Q: What does rev-vdW-DF2 give for solid Mo(C5H8N2)(CO)5 (C5H8N2 has SMILES Cn1[c-][n+](C)cc1) (molecular crystal, space group Cc, 4 formula units per primitive cell, hypothetical packing copied from the Cr analogue)?
A: The ⟨Mo–C⟩ is 2.074 angstrom, the closest intermolecular O···H contact is 2.32 angstrom, the closest intermolecular O···C contact is 2.98 angstrom, the closest intermolecular C···H contact is 2.74 angstrom and the closest intermolecular Mo···C contact is 4.26 angstrom.